Calculated properties

Calculations on a C vacancy (V_C) near the interface of SiO2 with the polar basal faces of 4H-SiC (3.8 Å into the 4H-SiC from interface 1, the Si face, (0001), of 4H-SiC against SiO2, at a site bonded to 4 Si) with DFT-HSE06 (remark: one site in one model; this method missed its lab check) yield a vertical transition level for charge +1 to 0 above the VBM of 4H-SiC of 2.32 eV, a lattice relaxation energy following the vertical +1 → 0 transition of 0.72 eV, a vertical transition level for charge 0 to +1 above the VBM of 4H-SiC of 0.83 eV, a lattice relaxation energy following the vertical 0 → +1 transition of 0.76 eV and a ΔQ between the relaxed geometries of charge states +1 and 0 of 3.1 amu^½ Å.
Calculations on Cl on O's site in hexagonal La2O3 (space group P-3m1) (on the 1a site with 6 La + 6 O neighbours at a mean 2.94 Å) with DFT-HSE06 (remark: a further charge may be stable; this method missed its lab check) yield a lowest stable charge state of 0.00 e.
With DFT-PBEsol, we obtain for off-center Cl on Cu's site in CuAl (space group C2/m) (the 4i Cu site whose nearest neighbor is Al at 2.49 Å, cell with β = 125°) (remark: not checked against measurements; a host atom left its site as it relaxed) a relative formation energy of Cl (most stable site = 0) under extreme Cu-rich conditions, at which a native defect forms at no energy cost of 0.43 eV, a relative formation energy of Cl (most stable site = 0) under extreme Al-rich conditions, at which a native defect forms at no energy cost of 0.26 eV and a formation energy relative to the most stable Cl site, at the midpoint of the chemical potential range of 0.26 eV.
Calculations on an O atom (bonded to 1 In and 3 Zn; 3.28 Å from the defect) (the lower in coupling of 2 such) at an O vacancy holding one H (charge -1; as H on metal; the missing O was bonded to 4 Zn; nearest metals Zn at 1.3 Å, Zn at 1.7 Å, Zn at 1.7 Å, Zn at 2.8 Å and In at 3.3 Å) in amorphous InZnO_x (In/Zn = 1/3) with HSE06 on r2SCAN geometries (remark: such values missed their lab check; a learned potential made the glass; it may ionize in a larger cell; metals trap two of the electrons, and in HSE06 such forms are almost never as stable as charge +1; includes a lasting rearrangement of the glass) yield a ¹⁷O quadrupole coupling constant (C_Q) of -3.12 MHz.